DFT results

| crystal | space group | theory | remark | electron effective mass m* [m0] |
|---|---|---|---|---|
| Cs2SeF4Cl2 | I4/m | TPSS | doubtful | 2.16 |
| Mg2SeTe | P4/mmm | LAK | - | 0.25 |
| Cs2PbCl4Br2 | I4/mmm | MS-PBEl | - | 0.72 |
| ScGe<sub>2</sub>TaO<sub>8</sub> | I-4m2 | SCAN | - | 1.33 |